Computed values

chalcopyrite ZnSnP2 (I-42d), Cu substituting for Sn, 1 in 8; DFT-r2SCAN; lattice constant a: 5.615 Å; c lattice constant: 11.15 Å; mean distance between the dopant and its 4 nearest neighbours: 2.289 Å; per-atom volume change ΔV/V0: -2.667 %
S1 Sb1 (P3̄m1, no. 164); rVV10; lattice constant a: 4.054 Å; c lattice constant: 22.26 Å
A15 V₃Pd (Pm3̄n, no. 223), Ga incorporated on the Pd sublattice (Ga_Pd), 25% Ga doping; DFT-r2SCAN; lattice constant a: 4.770 Å; mean distance between the dopant and its 12 nearest neighbours: 2.615 Å; per-atom volume change ΔV/V0: -0.725 %
Al3 Ba5 Ga2 Sn1 (P6̄m2, no. 187); DFT-r2SCAN; lattice constant a: 5.989 Å; c lattice constant: 11.20 Å
Nb1 Ni2 Sn2 Y1 (R3m, no. 160), Ca incorporated on the Y sublattice (Ca_Y), substituted fraction x = 1/4; DFT-r2SCAN; lattice constant a: 4.309 Å; c lattice constant: 21.93 Å; mean distance between the dopant and its 10 nearest neighbours: 3.012 Å; per-atom volume change ΔV/V0: 0.576 %
scheelite-type CaMoO₄, Ti incorporated on the Mo sublattice (Ti_Mo), substituted fraction x = 1/8; DFT-PBEsol; lattice constant a: 5.202 Å; c lattice constant: 11.31 Å; mean distance between the dopant and its 4 nearest neighbours: 1.830 Å; per-atom volume change ΔV/V0: -0.101 %
MgS2O7 (P-1); DFT-HSE06; lattice constant a: 4.941 Å; lattice constant b: 6.935 Å; c lattice constant: 8.364 Å
Au2 Sn2 Sr3 (C2/m, no. 12); DFT-r2SCAN; lattice constant a: 11.92 Å; lattice constant b: 4.753 Å; c lattice constant: 8.081 Å; volumetric mass density: 6.876 g/cc; mean nearest-neighbour distance: 3.022 Å; lattice angle β of the conventional cell: 109.3 °